CsRbLi2Zn2O4 in C222 by AM05+U (remark: doubtful: it includes the strain energy of another functional's geometry) → energy of mixing from RbLiZnO2 and CsLiZnO2 in the I-4m2 structure 1.178 meV/atom